Computed values

Compound  Symmetry  Case  Method  Result
tetragonal Bi2Hf4Ir  I4/mcm  193Ir Mössbauer spectrum  r²SCAN  quadrupole splitting ΔEQ of Ir -0.24 mm/s; Vzz(Ir) -1.54 ×10²¹ V/m²; η of the EFG at Ir 0.00
tetragonal Ir2MgW  P4/mmm  193Ir Mössbauer spectrum  r²SCAN  quadrupole splitting ΔEQ of Ir 2.92 mm/s; Vzz(Ir) 19.0 ×10²¹ V/m²; η of the EFG at Ir 0.00
orthorhombic AuCaSr  Pnma  197Au Mössbauer spectrum  r²SCAN  quadrupole splitting ΔEQ of Au -0.83 mm/s; Vzz(Au) -7.67 ×10²¹ V/m²; η of the EFG at Au 0.38
Ir4Zn2GaGe  P4/mmm  193Ir Mössbauer spectrum  r²SCAN  quadrupole splitting ΔEQ of Ir -0.45 mm/s; Vzz(Ir) -2.63 ×10²¹ V/m²; η of the EFG at Ir 0.79
La2IrPd3In2  P3m1  193Ir Mössbauer spectrum  r²SCAN  quadrupole splitting ΔEQ of Ir 2.02 mm/s; Vzz(Ir) 13.1 ×10²¹ V/m²; η of the EFG at Ir 0.00
trigonal AuGe2PtSc2  P3m1  197Au Mössbauer spectrum  r²SCAN  quadrupole splitting ΔEQ of Au 0.97 mm/s; Vzz(Au) 9.17 ×10²¹ V/m²; η of the EFG at Au 0.00
orthorhombic IrNiW  Imm2  193Ir Mössbauer spectrum  r²SCAN  quadrupole splitting ΔEQ of Ir 1.63 mm/s; Vzz(Ir) 10.5 ×10²¹ V/m²; η of the EFG at Ir 0.23
orthorhombic Ag5AuSn2  Pbam  197Au Mössbauer spectrum  r²SCAN  quadrupole splitting ΔEQ of Au 0.35 mm/s; Vzz(Au) 2.90 ×10²¹ V/m²; η of the EFG at Au 0.98
tetragonal ordered Hf0.5Zr0.5PdAuIn  P-4m2  197Au Mössbauer spectrum  r²SCAN  quadrupole splitting ΔEQ of Au 0.05 mm/s
SmAuSn  P63mc  197Au Mössbauer spectrum  r²SCAN  quadrupole splitting ΔEQ of Au 0.60 mm/s; Vzz(Au) 5.70 ×10²¹ V/m²; η of the EFG at Au 0.00
orthorhombic AuSnZnZr  Pmmm  197Au Mössbauer spectrum  r²SCAN  quadrupole splitting ΔEQ of Au 1.92 mm/s; Vzz(Au) 18.0 ×10²¹ V/m²; η of the EFG at Au 0.20
monoclinic Al3Au2Sr2  C2/m  197Au Mössbauer spectrum  r²SCAN  quadrupole splitting ΔEQ of Au -1.51 mm/s; Vzz(Au) -13.1 ×10²¹ V/m²; η of the EFG at Au 0.76
tetragonal Fe2Hf3Ir  P4/mmm  193Ir Mössbauer spectrum  r²SCAN  quadrupole splitting ΔEQ of Ir -1.92 mm/s; Vzz(Ir) -12.4 ×10²¹ V/m²; η of the EFG at Ir 0.00
Sr2AuGa4Al3  P-4m2  197Au Mössbauer spectrum  r²SCAN  quadrupole splitting ΔEQ of Au -0.87 mm/s; Vzz(Au) -8.18 ×10²¹ V/m²; η of the EFG at Au 0.00
tetragonal In5IrNa  P4/mmm  193Ir Mössbauer spectrum  r²SCAN  quadrupole splitting ΔEQ of Ir 0.34 mm/s; Vzz(Ir) 2.20 ×10²¹ V/m²; η of the EFG at Ir 0.00
hexagonal AuBa2P2Pd  P-6m2  197Au Mössbauer spectrum  r2SCAN+rVV10  quadrupole splitting ΔEQ of Au 5.32 mm/s; Vzz(Au) 50.2 ×10²¹ V/m²; η of the EFG at Au 0.00
rhombohedral AuLa6RhRu2  R3  197Au Mössbauer spectrum  r²SCAN  quadrupole splitting ΔEQ of Au -1.79 mm/s; Vzz(Au) -16.9 ×10²¹ V/m²; η of the EFG at Au 0.00
tetragonal Ir4LaSi2  P4_2/mnm  193Ir Mössbauer spectrum  r²SCAN  quadrupole splitting ΔEQ of Ir -1.92 mm/s; Vzz(Ir) -12.4 ×10²¹ V/m²; η of the EFG at Ir 0.23
monoclinic Au2PdZn6  C2/m  197Au Mössbauer spectrum  r²SCAN  quadrupole splitting ΔEQ of Au -1.03 mm/s; Vzz(Au) -9.51 ×10²¹ V/m²; η of the EFG at Au 0.33
trigonal Cl6CuIrRb2  P-3m1  193Ir Mössbauer spectrum  r2SCAN+rVV10  quadrupole splitting ΔEQ of Ir 0.28 mm/s; Vzz(Ir) 1.79 ×10²¹ V/m²; η of the EFG at Ir 0.00
orthorhombic AuLa4NaO8  Cmmm  197Au Mössbauer spectrum  r²SCAN  quadrupole splitting ΔEQ of Au 2.96 mm/s; Vzz(Au) 27.9 ×10²¹ V/m²; η of the EFG at Au 0.01
Ca2Ir2Sn2B  C2/m  193Ir Mössbauer spectrum  r²SCAN  quadrupole splitting ΔEQ of Ir 0.89 mm/s; Vzz(Ir) 5.74 ×10²¹ V/m²; η of the EFG at Ir 0.22
PtAuBi6  R-3  197Au Mössbauer spectrum  r2SCAN+rVV10  quadrupole splitting ΔEQ of Au 1.24 mm/s; Vzz(Au) 11.7 ×10²¹ V/m²; η of the EFG at Au 0.00
hexagonal Ge2In3IrLa3  P-62m  193Ir Mössbauer spectrum  r²SCAN  quadrupole splitting ΔEQ of Ir 1.09 mm/s; Vzz(Ir) 7.08 ×10²¹ V/m²; η of the EFG at Ir 0.00
orthorhombic AuSc3Zn  Cmcm  197Au Mössbauer spectrum  r²SCAN  quadrupole splitting ΔEQ of Au -0.06 mm/s
orthorhombic Au2Sc7Te2  Imm2  197Au Mössbauer spectrum  r²SCAN  quadrupole splitting ΔEQ of Au 1.88 mm/s; Vzz(Au) 17.3 ×10²¹ V/m²; η of the EFG at Au 0.36
orthorhombic Cu3IrSr  Cmcm  193Ir Mössbauer spectrum  r²SCAN  quadrupole splitting ΔEQ of Ir -1.33 mm/s; Vzz(Ir) -8.08 ×10²¹ V/m²; η of the EFG at Ir 0.63
monoclinic IrLa6P2S3  C2/m  193Ir Mössbauer spectrum  r2SCAN+rVV10  quadrupole splitting ΔEQ of Ir 2.84 mm/s; Vzz(Ir) 17.4 ×10²¹ V/m²; η of the EFG at Ir 0.62
orthorhombic AlCoGa2Ir2Zr3  Amm2  193Ir Mössbauer spectrum  r²SCAN  quadrupole splitting ΔEQ of Ir 6.30 mm/s; Vzz(Ir) 40.7 ×10²¹ V/m²; η of the EFG at Ir 0.16
monoclinic Br11IrLa6  C2/m  193Ir Mössbauer spectrum  r2SCAN+rVV10  quadrupole splitting ΔEQ of Ir 14.80 mm/s; Vzz(Ir) 95.8 ×10²¹ V/m²; η of the EFG at Ir 0.09
monoclinic AgAuSbTe3  P2_1/m  197Au Mössbauer spectrum  r2SCAN+rVV10  quadrupole splitting ΔEQ of Au -3.01 mm/s; Vzz(Au) -25.1 ×10²¹ V/m²; η of the EFG at Au 0.90
tetragonal As2AuSc  P4/nmm  197Au Mössbauer spectrum  r²SCAN  quadrupole splitting ΔEQ of Au 1.09 mm/s; Vzz(Au) 10.3 ×10²¹ V/m²; η of the EFG at Au 0.00